Computed values

Formula  Symmetry  Case  Functional  Remark  Resistivity times mean free path, ρλ (along c) [10⁻¹⁶ Ω m²]
PdNiCu4  P4/mmm  -  r2SCAN  doubtful  10.20
RuCd2  P4/mmm  on the lattice of RuIn2  PBEsol  -  10.29
LaNiRuGe2  I-4m2  -  r2SCAN  -  10.09
LaPtGe  P63/mmc  -  PBEsol  -  10.31
Sr2RhAg  P4/mmm  -  r2SCAN  -  29.93
NiSnSb  R-3m  -  r2SCAN  -  10.52
Y3PdAg2  P4/mmm  -  r2SCAN  -  12.40
SrCu3Si2  P6/mmm  -  r2SCAN  -  9.846
AgIn2  P63/mmc  -  PBEsol  -  14.44
TaRu2  P-6m2  -  r2SCAN  -  19.39
Y2Ni2Te  P-6m2  -  optPBE-vdW  -  25.22
Zn4Si  I-42m  -  PBEsol  -  9.711
Sc3PtZn2  P-3m1  -  r2SCAN  -  16.27
Zr2Nb2Pd  I4/mmm  -  r2SCAN  -  15.48
LaIr3Cu2  P6/mmm  -  r2SCAN  -  12.78
L10 AgPd  -  1 + 1 superlattice  r2SCAN+rVV10  -  12.21